borophosphosilicate glass with a 3:2:14 molar ratio of boron to phosphorus to silicon (model composition Si$_{28}$B$_6$P$_4$O$_{75}$), reaction Si-O + CH3OH → Si-OCH3 + H-O of one molecule with one Si-O bond, for one representative 1.6 Å Si–O bond, attacked Si coordinated by 4 O, leaving O by 2 Si, Si–O–Si angle 138° by PBE0-D3(BJ) on r2SCAN+rVV10 geometries (remark: the glass is a bond-switching model) => computed gap of the cell at Γ (before the molecule comes) 7.63 eV, computed gap of the cell at Γ (with the molecule beside it, before it reacts) 7.32 eV, computed gap of the cell at Γ (in the product) 7.46 eV
α-cristobalite SiO2(101) with 4.9 single silanols per nm², reaction O-H* + Ti(C5Me5)(OMe)3 → O-Ti(C5Me5)(OMe)2* + MeOH (first ligand exchange), 1.63 nm² cell by r2SCAN+rVV10 (remark: this method missed its lab check on barriers) => activation barrier (from the adsorbed state) 0.30 eV, transition-state energy (relative to the separated reactants) -1.02 eV, reverse barrier (from the adsorbed products) 0.64 eV, overall barrier (largest rise from any state to a later one, desorption included) 0.59 eV
reaction H2O2* → 2 OH* on Rh(111) precovered with 1.3 hfac per nm², 1.57 nm² cell, hfac: hexafluoroacetylacetonate by RPBE//rev-vdW-DF2 (remark: not checked against measurements; an adsorbed state may be short-lived) => reaction energy (each species adsorbed separately) -2.33 eV
rutile GeO2 (P42/mnm), Al on Ge's site next to N on O's site, charge +4, C1 symmetry, atom: the defect's N, with 2 O as neighbours by r2SCAN meta-GGA (remark: the defect has a further local mode, which wasn't calculated; further local modes may be missing) => bond angle O-N-O 114 degrees
beta-Si$_3$N$_4$, vacancy–Hf defect pair (V$_{\mathrm{N}}$–Hf$_{\mathrm{Si}}$), N sublattice position coordinated by 3 Si atoms, mean separation 1.74 Å, total spin magnetization 1 μB (charge state -2), 0 μB (charge state -3) by DD-r2SCAN => mass-weighted displacement ΔQ between the charge states (-2/-3) 2.07 amu^½ Å, largest displacement of an atom between the charge states (-2/-3) 0.32 Å
slab of GaN with Si$_3$N$_4$-covered polar faces, N atom (bonded to 2 Si at 1.72 to 1.77 Å and 1 Ga at 1.97 Å; 0.0 Å from the defect's centre; 1.3 Å into the amorphous Si3N4 from the interface at the Ga face (0001) of GaN) at an N dangling bond (backed by two Si and one Ga) (charge -1; 1.3 Å into the amorphous Si3N4 from the interface at the Ga face (0001) of GaN) in a stack by r2SCAN ΔSCF on HSE06 geometries (remark: atoms' shifts narrowly missed their lab check; one small model of the interface) => core-level N 1s binding-energy shift (relative to the same atom without the defect) -2.06 eV
6-atom Zn cluster on bare distorted cubic TaN(100), lowest-energy 3D or upright configuration by DFT (PBEsol) (remark: a soft, vacancy-free slab, unlike the real crystal) => shortest Zn-Zn distance within the cluster 2.46 Å, shortest distance to a surface N atom 2.13 Å, net Bader charge on the cluster -0.20 e, net Hirshfeld spin moment on the cluster 0.0 μB, adhesion energy against the free cluster frozen in this shape (positive if bound) 4.56 eV
Cu (Fm-3m), Pt impurity on the (111) surface, vicinal (332) face without reconstruction, 11.7 Å terraces separated by close-packed B ledges (triangular microfacets), one Pt solute per 7.6 Å of ledge, replacing an outermost-layer Cu atom at the centre of the terrace by DFT (PBEsol) => height above the unrelaxed terrace 0.00 Å, shortest Pt-Cu distance 2.54 Å
3C-SiC (F-43m), P on Si's site next to a vacancy of C, 3C polytype, charge 0, spin 1/2, about Cs symmetry, nucleus: P with 3 C at 1.86 Å, part of the defect, 3.19 Å from the atom with the most spin by r2SCAN on HSE06 geometries (remark: the isotropic part lacks core polarization) => isotropic ³¹P hyperfine coupling a 20.0 MHz, axial ³¹P hyperfine coupling b (A∥ = a + 2b) 4.43 MHz
cyclo[CCCH$_2$CH$_2$CCCH$_2$CH]* + * → cyclo[CCCH$_2$CH$_2$CCCHCH]* + H* over Ir(100) by r2SCAN+rVV10//rev-vdW-DF2 (remark: the same calculation in rev-vdW-DF2 missed its lab check) => activation barrier from the adsorbed reactant 1.06 eV
aminated monoclinic HfO2(001), with 3.8 bridging NH2 and 3.8 bridging OH per nm², reaction N-H* + SiH3(NiPr2) → N-SiH3* + HNiPr2 (first ligand exchange), lateral cell size 1.06 nm² by rev-vdW-DF2//r2SCAN+rVV10 (remark: r2SCAN+rVV10 missed its lab check on barriers; the path ends above the lowest product, and the step's own rise may be far lower) => overall barrier (largest rise from any state to a later one, desorption included) 1.43 eV
gaseous NiF2, name: nickel difluoride by binary-encounter-Bethe (BEB) theory on G0W0 levels//ωB97X-D3(BJ) (remark: not checked against measurements) => total electron-impact ionization cross section at 200 eV 5.40 Å², total electron-impact ionization cross section at 500 eV 3.83 Å², total electron-impact ionization cross section at 1000 eV 2.53 Å²
bare GaAs(110), surface As atom (bonded to H and 3 Ga; 0.4 Å below the adsorbate-free surface's top heavy atom) beside the adsorbed product of the step MeOH → OMe* + H* (MeOH dissociates at a bond to H), coverage 0.74 per nm² by HSE06 ΔSCF on r2SCAN+rVV10 geometries (remark: its lab check passed, but had no case like this; its calibration, in a metal, may not carry over; the product may have lower forms) => core-level As 3d5/2 binding energy (from the vacuum level of the adsorbate-free surface, calibrated to one measured line) 46.38 eV
Mo(110), with half a layer of O in threefold hollows (2×1), band of the in-plane vibration of H bonded to three Mo (mixed with the up-and-down vibration of H bonded to three Mo; the higher in wavenumber of 2 such; one mode per cell) at the reacting site after the step N2H4 → NHNH2* + H* (N2H4 dissociates at a bond to H), 1.1 nm² cell by DFT (PBEsol) (remark: not checked against measurements; the product may have lower forms) => infrared intensity (per cell, field normal to the surface) 0.5 km/mol
a-InGaO (In:Ga = 1:5), Ga atom (bonded to 5 O; 3.80 Å from the defect) at an O vacancy holding one H (charge +1; as H on metal; the missing O was bonded to 3 Ga; nearest metals Ga at 1.8 Å, Ga at 1.9 Å, Ga at 2.2 Å, Ga at 3.6 Å and Ga at 3.8 Å) by HSE06 on r2SCAN geometries (remark: such values missed their lab check; a learned potential made the glass) => quadrupole coupling C_Q of ⁷¹Ga -18.9 MHz
Cl diffusion along the coincidence interface of Ir(111) with two sheets of graphene, surface cell ratio 13:16, relative rotation 13.9°, residual graphene strain -0.5% / -0.5% by r2SCAN+rVV10 (remark: the same calculation in r2SCAN missed its lab check; an idealized interface) => energy of the substitutional Cl above the most stable state of Cl there 0.52 eV, energy of the pair of substitutional Cl and a vacancy on Ir sites above the most stable state of Cl there 1.21 eV, energy of the Cl interstitial or interstitialcy above the most stable state of Cl there 0.00 eV